PET-OMat-S (machine-learned potential) run on Cs2As3 (Fmmm) finished: formation energy = -0.5 eV/atom
LDA run on Sc5CuSe6S2 (R3m, No. 160) (remark: doubtful: it includes the strain energy of another functional's geometry) finished: formation energy = -1.6 eV/atom
LAK run on GeTaO3 (C2, No. 5) (remark: doubtful: it includes the strain energy of another functional's geometry) finished: formation energy = -2.3 eV/atom
r2SCAN run on Ti2Ni (I4/mcm, No. 140) finished: formation energy = -0.3 eV/atom; vs measured: Ti2Ni (Fd-3m): formation enthalpy = -20 kcal/mol (298 K)
r2SCAN+SOC run on CaMg4La5 (P4/mmm, No. 123) (remark: doubtful: it includes the strain energy of another functional's geometry) finished: formation energy = -0.1 eV/atom
LDA run on RhPtNiGa (F-43m, No. 216) (remark: doubtful: it includes the strain energy of another functional's geometry) finished: formation energy = -0.4 eV/atom
HSE06 run on Rh5Sn (Cmmm, No. 65) (remark: doubtful: it includes the strain energy of another functional's geometry) finished: formation energy = -0.3 eV/atom
SevenNet-0 (machine-learned potential) run on CO2 (C2, No. 5) finished: formation energy = -0.9 eV/atom
r2SCAN run on Au7CdInGa2 (C2) (remark: doubtful: it relaxed to a cell whose proportions differ from the given one's by over 8%) finished: formation energy = -0.2 eV/atom
PBEsol run on Ti6SnSb2 (P-62m, No. 189) finished: formation energy = -0.4 eV/atom
PET-OMAD-S (machine-learned potential) run on K4Cd2PbSn (Amm2, No. 38) finished: formation energy = -0.2 eV/atom
PET-MAD-S 1.6 (machine-learned potential) run on ordered Sr0.5Ca0.5Sn3 (R-3m, No. 166) finished: formation energy = -0.4 eV/atom